ordered GeS<sub>0.25</sub>Se<sub>0.75</sub> (Pm), (001) in-plane biaxial strain of -2.4% | GLLB-SC | average electron effective mass 0.24 m0
HfSiC2 (R3m) | PBE (remark: doubtful) | average electron effective mass 0.45 m0
ordered PbZr<sub>0.5</sub>Hf<sub>0.5</sub>O<sub>3</sub> (P4/mmm) | PBE (remark: doubtful) | average electron effective mass 0.26 m0
GeHf2O6 (C2), +3.6% biaxial strain in the (100) plane | PBE | average electron effective mass 0.65 m0
CuGaTi<sub>2</sub>O<sub>6</sub> (R3), ε_[1-100] = +1.6%, uniaxial | PBE (remark: doubtful) | average electron effective mass 3.07 m0
ordered MgS<sub>0.8</sub>Se<sub>0.2</sub> (R3m) | PBEsol | average electron effective mass 0.24 m0
In5ScN6 (P31m) | LDA | average electron effective mass 0.14 m0
ZnSn2CdO4 (P4mm) | PBE | average electron effective mass 0.24 m0
MgZnO2 (Cm), +4.5% uniaxial strain along [010], other dimensions held | PBE | average electron effective mass 0.25 m0
Sn<sub>5</sub>CdO<sub>6</sub> (Cm) | PBEsol | average electron effective mass 0.27 m0
Al<sub>3</sub>B<sub>5</sub>N<sub>8</sub> (Pmm2) | vdW-DF-cx | average electron effective mass 0.89 m0
Pb<sub>4</sub>Sn<sub>2</sub>Bi<sub>2</sub>O<sub>13</sub> (Imm2) | PBEsol | average electron effective mass 0.46 m0
ordered Ca<sub>0.5</sub>Sr<sub>0.5</sub>ZrO<sub>3</sub> (Amm2) | vdW-DF2 | average electron effective mass 0.84 m0
MgZn4S4Se (R3m) | PBEsol | average electron effective mass 0.16 m0
CsRbAgBiCl<sub>6</sub> (F-43m) | PBEsol | average electron effective mass 0.37 m0
SrAl2SnO6 (R32) | AM05 | average electron effective mass 0.24 m0
KNaCl2 (P-3m1), +1.5% biaxial strain in the (0001) plane, other dimensions held | rev-vdW-DF2 | average electron effective mass 0.42 m0
ordered Ba<sub>0.5</sub>Sr<sub>0.5</sub>Zr<sub>0.5</sub>Ti<sub>0.5</sub>O<sub>3</sub> (Pmm2), ε<sub>biax</sub> = +4.5% in the (001) plane, all other strains zero | PBEsol | average electron effective mass 0.81 m0
HfPbSi<sub>4</sub>N<sub>8</sub> (Pm) | GFN1-xTB (tight binding) | average electron effective mass 1.74 m0
CdMnSeTe (R3m), +2% uniaxial strain along [0001] | PBE+U (remark: not the ground state) | average electron effective mass 0.08 m0
ordered In<sub>0.375</sub>Ga<sub>0.5</sub>Al<sub>0.125</sub>N (Pm) | PBE | average electron effective mass 0.09 m0
Ga2AlP2As (P3m1), -1.2% biaxial strain in the (0001) plane | PBE | average electron effective mass 0.37 m0
chalcopyrite-type zinc silicon diphosphide | PBE | average electron effective mass 0.36 m0; vs experiment: electron mass 0.11 m_e (300 K, Hall effect)
LiCdP (F-43m), using the LiZnP cell parameters | PBEsol | average electron effective mass 0.33 m0
Al<sub>2</sub>B<sub>3</sub>N<sub>5</sub> (R3m), ε_[0001] = -1.5%, uniaxial | PBEsol | average electron effective mass 0.43 m0
ordered Sb<sub>2</sub>Se<sub>1.5</sub>Te<sub>1.5</sub> (Pmn2<sub>1</sub>) | LDA (remark: doubtful: the gap is so narrow that the bands may be inverted) | average electron effective mass 0.16 m0
BaSrHfSnO<sub>6</sub> (P4/nmm) | PBEsol | average electron effective mass 0.31 m0
HfSiO<sub>4</sub> (hafnium orthosilicate) (I4<sub>1</sub>md), at 15 GPa | r²SCAN | average electron effective mass 1.52 m0
AlNbO4 (P-4m2), at 10 GPa | PBE (remark: doubtful) | average electron effective mass 0.71 m0
Ca<sub>3</sub>ZnO<sub>4</sub> (Pm-3m) | PBEsol | average electron effective mass 0.20 m0
CuAu-ordered Al<sub>0.5</sub>In<sub>0.5</sub>As (P-4m2) | PBE | average electron effective mass 0.06 m0
Sc2TaVO8 (I-4), +3% biaxial strain in the (001) plane, other dimensions held | PBEsol (remark: doubtful) | average electron effective mass 3.64 m0